[HSE] BeZnGe2As4 (I-4): calculated band gap = 1.29 eV
[HSE] Ga2BNP2 (Cm): electron effective mass = 0.35 electron masses
[DFT-LDA] Sn4GeTe5 (I4): formation energy = -0.24 eV per atom
[rVV10] HfTeHBr (R3m): hole mass (harmonic mean over directions) = 0.729 m_e